1. InAu<sub>7</sub>Ge<sub>2</sub> [I4/mmm], Au-site Ni (4-fold site), 7.14% Ni substitution: r²SCAN density of states N(E) averaged over approximately E<sub>F</sub> ± 0.4 eV 0.369 states/eV per atom
2. Pt2PdSi4 [R-3m], Ir substituting for Pt, 1 in 8: HSE06 density of states N(E) averaged over approximately E<sub>F</sub> ± 0.4 eV 0.263 states/eV per atom
3. SrMgIrGe<sub>2</sub> [I-4m2], Ge-site Pb, site fraction 1/10: HSE06 density of states N(E) averaged over approximately E<sub>F</sub> ± 0.4 eV 0.457 states/eV per atom
4. Ti<sub>3</sub>VMn<sub>4</sub> [P4/mmm], neutral vanadium-on-Ti antisite defect (site 1 of 2), 32-atom supercell: r²SCAN (remark: doubtful: the average over energy may be far from the value at the Fermi level itself, and can even change the other way) density of states N(E) averaged over approximately E<sub>F</sub> ± 0.4 eV 0.940 states/eV per atom